Computed values

crystal & space group & theory & shear modulus [GPa] & Young's modulus [GPa] \\
\hline
KSnF$_5$ & P4/mmm, no. 123 & r2SCAN+rVV10 & 14 & 38 \\